Computed values

PBEsol run on tetragonal Ni3Ag3Sn2 (space group P4mm, #99) finished: formation energy from the elements = -0.05 eV atom⁻¹
rev-vdW-DF2 run on rhombohedral Li2RuBr6 (space group R-3, #148) finished: formation energy from the elements = -1.08 eV atom⁻¹
WC run on tetragonal Nb2MoIr (space group P4/mmm, #123) finished: D(E) averaged from about 0.2 eV below to about 0.2 eV above EF = 0.755 states/eV per atom, average Fermi velocity = 4.009 10⁵ m/s
LDA run on tetragonal Ca2Ag4Zn3Ga (space group P-4m2, #115) (remark: doubtful: it includes the strain energy of another functional's geometry) finished: formation energy from the elements = -0.20 eV atom⁻¹
PBEsol run on orthorhombic MnFeGe (space group Pmmn, #59), pressure: 6 GPa finished: average volume per atom = 12.2 Å^3/atom
PBEsol+DMFT run on monoclinic MnCo2Bi3S6 (space group C2/m, #12) finished: maximum long-time d-shell magnetic moment in the paramagnetic phase = 2.508 μB, largest instantaneous d-shell magnetic moment = 2.843 μB
optPBE-vdW run on trigonal NiSb4Te7 (space group P-3m1, #164), pressure: 8 GPa finished: average volume per atom = 26.8 Å^3/atom
MACE-MPA-0 (machine-learned potential) run on orthorhombic Mn5NiCo6 (space group Cmmm, #65) finished: bulk elastic modulus = 165 GPa
PBEsol run on monoclinic NbW3Ni4Ge4 (space group Pm, #6), +0.75% biaxial strain parallel to (001) finished: calculated bandgap energy = 0.00 eV
mBEEF run on triclinic C6H6N2O2Te (space group P-1, #2) finished: calculated min. direct gap = 2.441 eV
PET-OMat-S+D3(BJ) (machine-learned potential) run on orthorhombic CBrN (space group Pmmn, #59), pressure: 1.5 GPa finished: average volume per atom = 19.4 Å^3/atom
r2SCAN run on rhombohedral CsSbTe2 (space group R3m, #160) (remark: without LO-TO splitting) finished: highest optical phonon frequency at Γ = 150 cm^-1